{"formula": "Ruddlesden–Popper Sr3Ti2O7", "sg": "I4/mmm", "case": "+1.5% shear strain between [100] and [001]", "xc": "r2SCAN", "static relative permittivity": 127, "experimental value": "unstrained Sr3Ti2O7 (I4/mmm): static permittivity 57.9 (ceramic, at 2.5 GHz)"}
{"formula": "CuAgAl2C2O2Cl8", "sg": "P1", "case": "-0.75% uniaxial strain along [010]", "xc": "HSE06+D3(BJ)", "theoretical band gap [eV]": 5.4}
{"formula": "PtPdAgZn", "sg": "Pmmm", "xc": "r2SCAN", "E_f [eV atom⁻¹]": -0.3}
{"formula": "Ga2InBAs4", "sg": "R3m", "xc": "PBEsol", "softest optical mode frequency at q = 0 (negative if unstable) [cm⁻¹]": 39.36}